Formula, Symmetry, System, Method, Remark, Result
lead(IV) sulfide (PbS2), -, "(010) slab, thickness of about 10 Å, with substitution of the outermost Pb by Mn", hybrid DFT (HSE06), -, largest local spin magnetic moment μ_spin 4.510 Bohr magnetons
CaMgAu4In2, "R-3m, rhombohedral", "(11-20) surface plane, 4.8 Å thick", DFT (r2SCAN), doubtful, workfunction 3.72 eV
Pd8GaGe2, "Immm, orthorhombic", "cadmium at the palladium position (next to 2 Ga, 2 Ge and 7 Pd), 6.25% Cd-doped", DFT (r2SCAN), -, density of electronic states g(E) within roughly 0.4 eV on either side of the Fermi level 0.305 states/eV per atom
Ca5Bi2O2, "P4/mmm, tetragonal", -, SevenNet-0 (machine-learned potential), -, V/N 24.8 Å³/atom